First-principles data

crystal	symmetry	theory	remark	ΔE_f [eV per atom]	experimental value
AuIn2SnBi	P3m1	MACE-MPA-0 (machine-learned potential)	-	-0.05	-
potassium hexachlorotitanate	P-3m1	DFT (PBEsol)	-	-1.85	K2TiCl6 (Fm-3m): formation enthalpy = -2.012 eV/atom
PtZr3SSe7	P3m1	r²SCAN+rVV10	doubtful: it includes the strain energy of another functional's geometry	-1.33	-
CsPb2F5	I4/mmm	rev-vdW-DF2	-	-2.59	-
Al4PAsSb2	Cm	DFT (r2SCAN)	-	-0.41	-
In3AuP4	I-42m	rev-vdW-DF2	doubtful: it includes the strain energy of another functional's geometry	0.00	-
Zr3Pt4P4	I-42m	PET-OMAD-S (machine-learned potential)	-	-0.88	-
Pb2Sn2Se2TeS	Pmm2	PET-OMat-S (machine-learned potential)	-	-0.44	-
V4C	I4_1/amd	DFT (PBEsol)	-	-0.24	-
In2Al3Sb5	Imm2	PET-MAD-S 1.6 (machine-learned potential)	-	-0.25	-
Sr2PtAl2Ga	P-6m2	DFT (PBEsol)	-	-0.55	-
Hf2ZrN	Immm	SevenNet-l3i5 (machine-learned potential)	-	-0.95	-